Within r2SCAN+rVV10, hexagonal CdS(11-20) grown on monoclinic Ta2O5(111) is found to have a work of separation of 0.668 J/m², a shortest distance across of 2.20 Å and an interface dipole of -0.152 eV.
HoPtAl (Pnma, orthorhombic) was studied in r²SCAN, where its shear modulus equals 41 GPa and its Young's modulus equals 111 GPa.
Within r2SCAN+rVV10, pyrochlore Lu2Sn2O7(110) grown on ferroelectric orthorhombic HfO2(110) is found to have a work of separation of 2.08 J/m², a shortest distance across of 1.97 Å and an interface dipole of -0.343 eV.
Ta2CoB3 (P6/mmm, hexagonal) was studied in r²SCAN, where its formation energy equals -0.57 eV per atom.
Within r2SCAN+rVV10 with HSE06 band edges, the antifluorite K2S(110)/rhombohedral KPrS2(10-14) heterojunction (remark: 4f levels left out) is found to have a valence offset (film less substrate) of 0.0464 eV and a conduction offset (film less substrate) of 0.326 eV.
the cubic CdSe(110)/cubic ZnGa2O4(110) heterojunction was studied in r2SCAN+rVV10 with HSE06 band edges, where its valence offset (film less substrate) equals 2.22 eV and its conduction offset (film less substrate) equals -0.814 eV.
Within r2SCAN with HSE06 band edges, ScSi on ZnS(110) (remark: this method failed a lab check: a barrier's change between two contacts on one III–V crystal; this method failed a lab check: a barrier's change between two nitrides or other such compounds on Si or Ge) is found to have an electron barrier of 0.788 eV and a hole barrier of 2.57 eV.
Within r2SCAN+rVV10 with HSE06 band edges, Zr(0001) in contact with Hf-terminated SrHfO3(010) is found to have an electron barrier of 1.40 eV.
Within r2SCAN+rVV10 with HSE06 band edges, the cubic AgBr(100)/orthorhombic BaZnF4(010) heterojunction, lattice match 2 is found to have a valence offset (film less substrate) of 3.38 eV and a conduction offset (film less substrate) of -1.84 eV.
rhombohedral PtTe(0001) grown on hexagonal AlN(10-10) was studied in r2SCAN+rVV10, where its shortest distance across equals 2.81 Å and its interface dipole equals -0.0774 eV.
Within r2SCAN+rVV10 with HSE06 band edges, Ta(110) in contact with YTaO4(010) is found to have an electron barrier of 1.20 eV.
Within r2SCAN+rVV10, orthorhombic Ag2O3(010) grown on rhombohedral Ga2O3(01-12) is found to have a work of separation of 1.71 J/m², a shortest distance across of 1.95 Å and an interface dipole of 0.224 eV.
trigonal MgBr2(0001) grown on cubic BeSe(110) was studied in r2SCAN+rVV10, where its work of separation equals 0.162 J/m², its shortest distance across equals 3.59 Å and its interface dipole equals -0.0342 eV.
Within r2SCAN+rVV10, orthorhombic YGe(010) grown on orthorhombic CaB2O4(001) is found to have a shortest distance across of 2.32 Å and an interface dipole of 0.950 eV.
P4mm BaTiO3(100) on F-43m ZnS(110) was studied in r2SCAN+rVV10, where its shortest distance across equals 2.04 Å.
Pm-3m KZnF3(100) on F-43m GaAs(100), fit 2 was studied in r2SCAN+rVV10, where its work of separation equals 0.881 J/m², its shortest distance across equals 1.94 Å and its interface dipole equals 0.207 eV.
Within r2SCAN+rVV10 with HSE06 band edges, the fluorite-type NiSi2(110)/cubic BaSnO3(100) interface (remark: this method failed a lab check: a barrier's change between two metals on one substrate) is found to have an electron barrier of -0.0414 eV and a hole barrier of 2.63 eV.
Within r2SCAN+rVV10 with HSE06 band edges, the fcc Au(100)/monoclinic HfO2(11-1) interface, lattice match 2 (remark: this method failed a lab check: a barrier's change between two metals on one substrate) is found to have an electron barrier of 2.30 eV and a hole barrier of 3.37 eV. When Au on HfO2 is measured, the Schottky barrier for electrons is 3.7 eV (ALD film on (100) Si, internal photoemission).
trigonal MgBr2(0001) grown on cubic BeS(111)A, lattice match 4 was studied in r2SCAN+rVV10, where its work of separation equals 0.214 J/m², its shortest distance across equals 3.34 Å and its interface dipole equals -0.130 eV.
Within r²SCAN, YTa2N4 (Cmcm, orthorhombic) is found to have a shear modulus of 165 GPa and a Young's modulus of 410 GPa.
a TiAl/AlP(001) Schottky contact was studied in r2SCAN with HSE06 band edges (remark: this method failed a lab check: a barrier's change between two contacts on one III–V crystal; this method failed a lab check: a barrier's change between two nitrides or other such compounds on Si or Ge), where its electron barrier equals 0.607 eV and its hole barrier equals 1.65 eV.
Within r2SCAN+rVV10 with HSE06 band edges, Fm-3m YN(100) on P4/nmm SnO(001) is found to have a valence offset (film less substrate) of 0.108 eV and a conduction offset (film less substrate) of 0.931 eV.
cubic CaF2(111) grown on cubic BaSe(100) was studied in r2SCAN+rVV10, where its work of separation equals 0.393 J/m², its shortest distance across equals 2.69 Å and its interface dipole equals 0.00320 eV.
Within r2SCAN+rVV10, F-43m ZnTe(110) on F-43m ScPdSb(100), fit 3 is found to have a work of separation of 0.689 J/m², a shortest distance across of 2.60 Å and an interface dipole of 0.513 eV.